tetragonal WY2O6 [P4_2/mnm], niobium at the tungsten position, on 1 of 4 sublattice sites by N12 (remark: doubtful: the moment doesn't fit the electron count, so bands are partly filled on this k-mesh) -> net spin moment of the cell 0.786 μB, largest spin moment on one atom 0.129 μB
LaH2Cl, neutral La vacancy in a sheet, 72-atom cell by PBEsol -> net spin moment of the cell 1 μB, largest spin moment on one atom 0.049 μB
perovskite KVF3 [Pm-3m], Rb substituting for K, 1 in 8 by PBEsol (remark: not the ground state) -> net spin moment of the cell 24 μB, largest spin moment on one atom 2.348 μB
Na5Co2S4Br [Imm2], Te substituting for S, 1 in 12 by PBEsol -> net spin moment of the cell 0.000 μB, largest spin moment on one atom 1.745 μB
chalcopyrite CdGeP2 [I-42d], scandium at the cadmium position, on 1 of 8 sublattice sites by LDA (remark: doubtful) -> net spin moment of the cell 0.294 μB, largest spin moment on one atom 0.093 μB
rhombohedral Tl2AgNaF6 [R3], oxygen at the fluorine position (2-fold site), on 1 of 18 sublattice sites by PBEsol -> net spin moment of the cell 1 μB, largest spin moment on one atom 0.454 μB
zircon-type VGdO4, erbium at the gadolinium position, on 1 of 6 sublattice sites by PBEsol -> net spin moment of the cell 38 μB, largest spin moment on one atom 6.810 μB
double perovskite LaNaCs2Cl6, neutral chlorine self-interstitial, 30-atom supercell by r2SCAN -> net spin moment of the cell 1 μB